First-principles data

We ran PBEsol on a tetragonal PdPtGe(1 0 0) slab (space group I$\bar{4}$m2, #119) (4.0-Å-thick slab) (remark: doubtful) and found that its density of states within about 0.2 eV of the Fermi level is 0.478 states/eV per atom. We ran v2-sregTM on orthorhombic Zr$_{2}$Co$_{2}$Sn (space group Cmmm, #65) and found that its density of states within about 0.2 eV of the Fermi level is 0.794 states/eV per atom. We ran r²SCAN on a monoclinic BaAsF(0 1 0) slab (space group C2/m, #12) (4.5-Å-thick slab) (remark: doubtful) and found that its density of states within about 0.2 eV of the Fermi level is 0.305 states/eV per atom. We ran r2SCAN+SOC on Ba4AgIn (space group P4/mmm) and found that its density of states within about 0.2 eV of the Fermi level is 1.143 states/eV per atom. We ran r²SCAN on the (11-20) surface of CaAu2Al (space group R-3m) (8.9 Å film) (remark: doubtful) and found that its density of states within about 0.2 eV of the Fermi level is 0.606 states/eV per atom. When a hexagonal TiNb$_{2}$N$_{3}$(11$\bar{2}$0) slab (space group P$\bar{6}$m2, #187) (8.7-Å-thick slab) is calculated with PBEsol, the density of states within about 0.2 eV of the Fermi level is 0.611 states/eV per atom. We ran MS1 on a tetragonal Pd$_{3}$Ni(1 0 0) slab (space group I4/mmm, #139) (7.6-Å-thick slab) and found that its density of states within about 0.2 eV of the Fermi level is 0.912 states/eV per atom, its spin polarisation near the Fermi level is -45.87 % and its largest spin moment on one atom is 1.356 μB. We ran r²SCAN on the (100) surface of La4Ag3Sn (space group I4/mmm) (8.1 Å film) and found that its density of states within about 0.2 eV of the Fermi level is 0.982 states/eV per atom.